DFT results

Within RPBE on r2SCAN geometries, Nb impurity in ruthenium monoaluminide [Pm-3m, No. 221] (chemical potentials bounded by the elemental phases or spontaneous vacancy formation, competing compounds not considered) (remark: the same calculation in r2SCAN missed its lab check; this route is in doubt) is found to have an activation energy for Ru-vacancy-mediated diffusion at equilibrium under Ru-rich conditions, referenced to the most stable site of 5.70 eV, an activation energy for Al-vacancy-mediated diffusion at equilibrium under Ru-rich conditions, referenced to the most stable site of 5.71 eV, an activation energy for Ru-vacancy-mediated diffusion at equilibrium under Al-rich conditions, referenced to the most stable site of 2.39 eV and an activation energy for Al-vacancy-mediated diffusion at equilibrium under Al-rich conditions, referenced to the most stable site of 7.47 eV.
Ni impurity in Al<sub>3</sub>Ru<sub>2</sub> [I4/mmm, No. 139] (chemical potentials bounded by the elemental phases or spontaneous vacancy formation, competing compounds not considered) was studied in RPBE on r2SCAN geometries (remark: the same calculation in r2SCAN missed its lab check; this route is in doubt), where its activation energy for Ru-vacancy-mediated diffusion at equilibrium under Ru-rich conditions, referenced to the most stable site equals 5.16 eV, its activation energy for Al-vacancy-mediated diffusion at equilibrium under Ru-rich conditions, referenced to the most stable site equals 2.60 eV, its activation energy for Ru-vacancy-mediated diffusion at equilibrium under Al-rich conditions, referenced to the most stable site equals 3.48 eV and its activation energy for Al-vacancy-mediated diffusion at equilibrium under Al-rich conditions, referenced to the most stable site equals 6.53 eV.
Dissolved Ca in RuSi [Pm-3m] (rich limits set by the pure elements or spontaneous vacancies, ignoring other compounds) was studied in DFT (r2SCAN) (remark: this method missed its lab check; may not be converged with the cell's size; this route is in doubt), where its activation energy for Ru-vacancy-mediated diffusion at equilibrium under Ru-rich conditions, referenced to the most stable site equals 6.47 eV, its activation energy for Si-vacancy-mediated diffusion at equilibrium under Ru-rich conditions, referenced to the most stable site equals 2.70 eV, its activation energy for Ru-vacancy-mediated diffusion at equilibrium under Si-rich conditions, referenced to the most stable site equals 5.65 eV and its activation energy for Si-vacancy-mediated diffusion at equilibrium under Si-rich conditions, referenced to the most stable site equals 2.97 eV.
Within PBEsol on r2SCAN geometries, Rh impurity in RuTi [Pm-3m, No. 221] (chemical potentials bounded by the elemental phases or spontaneous vacancy formation, competing compounds not considered) (remark: the same calculation in r2SCAN missed its lab check; this route is in doubt) is found to have an activation energy for Ru-vacancy-mediated diffusion at equilibrium under Ru-rich conditions, referenced to the most stable site of 6.83 eV, an activation energy for Ti-vacancy-mediated diffusion at equilibrium under Ru-rich conditions, referenced to the most stable site of 5.86 eV, an activation energy for Ru-vacancy-mediated diffusion at equilibrium under Ti-rich conditions, referenced to the most stable site of 5.32 eV and an activation energy for Ti-vacancy-mediated diffusion at equilibrium under Ti-rich conditions, referenced to the most stable site of 10.38 eV.